Simulation summary

crystal  space group  system  functional  remark  result
cubic MgLi₂  Fd3̄m  +1% biaxial strain parallel to (001)  SevenNet-0 (machine-learned potential)  without LO-TO splitting  highest phonon wavenumber at q = 0 (without LO–TO splitting) 456 1/cm
orthorhombic lutetium orthotantalate  Cmmm  -  DFT-r2SCAN  doubtful  me* 0.90 m_0